rev-vdW-DF2 gives the reaction BOC(CH3)(CHC(CH3)(O))* → acac* + B* on Mo(321) (acac: acetylacetonate) (remark: this method missed its lab check) an activation barrier from the adsorbed reactant of 0.57 eV.
optB88-vdW//rev-vdW-DF2 predicts that the reaction Ru(tmm)(CO)2* → Ru(tmm)(CO)* + CO* on Ru(10-11) (tmm: trimethylenemethane) (remark: the same calculation in rev-vdW-DF2 missed its lab check) has an activation barrier from the adsorbed reactant of 0.26 eV.
optB88-vdW//rev-vdW-DF2 gives the reaction C2H2* → 2 CH* on Al-terminated γ-TiAl(110) (remark: the same calculation in rev-vdW-DF2 missed its lab check) an activation barrier from the adsorbed reactant of 0.29 eV and an energy of the transition state relative to the gas-phase reactant of -2.31 eV.
r2SCAN+rVV10//rev-vdW-DF2 gives the reaction SiHF* → SiH* + F* on Ir(111) (remark: the same calculation in rev-vdW-DF2 missed its lab check) an activation barrier from the adsorbed reactant of 1.15 eV.
RPBE//rev-vdW-DF2 predicts that the reaction Ni(CH2CHCH)* → Ni* + CH2CHCH* on Ni-terminated δ-Ni2Si(100) (axes b < a < c) (remark: the saddle has no imaginary mode on a rigid slab) has an activation barrier from the adsorbed reactant of 0.37 eV.
optB88-vdW//rev-vdW-DF2 predicts that the Rh(CH2CHCH2)2(CH2CHCH)* fragmentation step giving Rh(CH2CHCH2)2* + CH2CHCH* on an Rh(211) slab (remark: the same calculation in rev-vdW-DF2 missed its lab check; the saddle is mainly another motion than the bond's breaking) has an activation barrier from the adsorbed reactant of 0.15 eV.
r2SCAN+rVV10//rev-vdW-DF2 gives the reaction Mo(N(CH3)2)2N* → Mo(N(CH3)2)N* + N(CH3)2* on Mo/N-terminated β-Mo2N(001) (remark: the same calculation in rev-vdW-DF2 missed its lab check) an activation barrier from the adsorbed reactant of 1.61 eV.
RPBE//rev-vdW-DF2 gives CH3CH* → CH3* + CH* on hex. MoSi2(10-11) (Si-term.) an activation barrier from the adsorbed reactant of 2.01 eV.
r2SCAN+rVV10//rev-vdW-DF2 gives the reaction TiCpCl* → Ti(Cp)* + Cl* on Si-terminated C49-TiSi2(021) (axes a < c < b) (remark: the same calculation in rev-vdW-DF2 missed its lab check; the surface itself rearranges; the saddle has no imaginary mode on a rigid slab; the barrier may be far too high, as the path may not begin at the reactant's lowest pose) an activation barrier from the adsorbed reactant of 0.69 eV.
r2SCAN+rVV10//rev-vdW-DF2 predicts that the reaction Co(PF2)* → Co* + PF2* on Al/Co-terminated CoAl(110) (remark: the same calculation in rev-vdW-DF2 missed its lab check; the energy of spin polarization is rev-vdW-DF2's; may be too high, as its change with spin is borrowed; the slab's lower magnetic state isn't used) has an activation barrier from the adsorbed reactant of 0.24 eV.
rev-vdW-DF2 gives the elementary step SiClN(CH3)2* + * → SiN(CH3)2* + Cl* on Mo3Si(110) with Si termination (remark: this method missed its lab check) an activation barrier from the adsorbed reactant of 0.60 eV.
RPBE//rev-vdW-DF2 predicts that the reaction AlH3(N(CH3)3)* → AlH2(N(CH3)3)* + H* on Al-terminated θ-CuAl2(001) precovered with 2.2 acac per nm² (1.83 nm² cell, acac: acetylacetonate) (remark: the surface itself rearranges; the layer rearranges into a higher form than its reference, and a lower one may exist; the layer has a lower arrangement that the search missed; the barrier may be too high, as the path starts above the reactants' lowest state; the reactant is unbound in this method, so this means little) has an activation barrier from the adsorbed reactant of 0.64 eV.
RPBE//rev-vdW-DF2 gives the surface step SiCl3CH3(ads) → CH3(ads) + SiCl3(ads) on CsCl-structured RuSi(110) with mixed Ru/Si termination (remark: DFT didn't follow the whole path; an earlier saddle may be higher; further bonds break past the saddle; the reactant is unbound in this method, so this means little) an activation barrier from the adsorbed reactant of 1.25 eV.
r2SCAN+rVV10//rev-vdW-DF2 predicts that the reaction RuCl(CO)* → Ru(CO)* + Cl* on Al-terminated RuAl(100) (remark: the same calculation in rev-vdW-DF2 missed its lab check) has an activation barrier from the adsorbed reactant of 0.51 eV.
r2SCAN+rVV10//rev-vdW-DF2 gives the dissociation step *CHOH → *CH + *OH on the (0001) facet of Ti5Si3 terminated by both Si and Ti (remark: the same calculation in rev-vdW-DF2 missed its lab check; run without spin, with rev-vdW-DF2's change with spin added; the program warned about an electronic state) an activation barrier from the adsorbed reactant of 0.13 eV.
optB88-vdW//rev-vdW-DF2 predicts that the dissociation step *AlH2(CH2CHCH2) → *AlH2 + *CH2CHCH2 on the (110) facet of NiAl terminated by both Al and Ni (remark: the same calculation in rev-vdW-DF2 missed its lab check) has an activation barrier from the adsorbed reactant of 0.68 eV and an energy of the transition state relative to the gas-phase reactant of -1.39 eV.
optB88-vdW//rev-vdW-DF2 gives the reaction Ti(N(CH3)2)2(NH3)Cl* → Ti(N(CH3)2)2(NH3)* + Cl* on N/Ti-terminated TiN(100) (remark: the same calculation in rev-vdW-DF2 missed its lab check) an activation barrier from the adsorbed reactant of 0.74 eV.
rev-vdW-DF2 gives CH2OH* dissociation to CHOH* + H* at the (111) surface of nickel (remark: this method missed its lab check) an activation barrier from the adsorbed reactant of 0.43 eV.
RPBE//rev-vdW-DF2 predicts that the reaction CH2CH* → C2H2* + H* on W(110) has an activation barrier from the adsorbed reactant of 0.09 eV.
rev-vdW-DF2 gives the reaction SiC* → C* + Si* on Si-terminated MnP-type RhSi(011) (axes b < a < c) (remark: this method missed its lab check; the surface itself rearranges) an activation barrier from the adsorbed reactant of 0.34 eV.
r2SCAN+rVV10//rev-vdW-DF2 predicts that the elementary step SiFI3* + * → SiI3* + F* on NbSi2(10-12) with Si termination (remark: the same calculation in rev-vdW-DF2 missed its lab check; the path may rise further; only an estimate, as no saddle converged) has an activation barrier from the adsorbed reactant of 0.39 eV and an energy of the transition state relative to the gas-phase reactant of -0.34 eV.
r2SCAN+rVV10//rev-vdW-DF2 predicts that CH3C* dissociation to CH2C* + H* at the (111) surface of copper (remark: the same calculation in rev-vdW-DF2 missed its lab check) has an activation barrier from the adsorbed reactant of 1.06 eV.
rev-vdW-DF2 gives the reaction cyclo[C(CCH2)CCCHCH]* → CH2CC(C)CHCHC* on Ni/Si-terminated NiSi(111) (remark: this method missed its lab check; the surface itself rearranges; the barrier may be too low, as DFT didn't follow the whole path; a much lower path may exist) an activation barrier from the adsorbed reactant of 2.07 eV.
RPBE//rev-vdW-DF2 predicts that the reaction C2H6* → C2H5* + H* on Al-terminated Al3Ta(110) has an activation barrier from the adsorbed reactant of 1.82 eV and an energy of the transition state relative to the gas-phase reactant of 1.90 eV.
r2SCAN+rVV10//rev-vdW-DF2 gives the elementary step SiClN(CH3)2* + * → SiN(CH3)2* + Cl* on TaSi2(10-12) with Si termination (remark: the same calculation in rev-vdW-DF2 missed its lab check) an activation barrier from the adsorbed reactant of 0.84 eV.
rev-vdW-DF2 gives the reaction cyclo[CH2CH2CHCHCH]* → CpH* + H* on Pt(111) (remark: this method missed its lab check) an activation barrier from the adsorbed reactant of 0.69 eV.
rev-vdW-DF2 predicts that the reaction AlCpCl* → AlCl* + (Cp)* on Al/Ir-terminated IrAl(110) (remark: this method missed its lab check) has an activation barrier from the adsorbed reactant of 0.44 eV.
RPBE//rev-vdW-DF2 gives dissociation of adsorbed SiHF3 into adsorbed SiHF2 and an adsorbed F atom on Si-terminated IrSi(011) (axes b < a < c) (remark: the path may rise further; only an estimate, as no saddle converged; further bonds break past the saddle; the reactant is unbound in this method, so this means little) an activation barrier from the adsorbed reactant of 0.35 eV.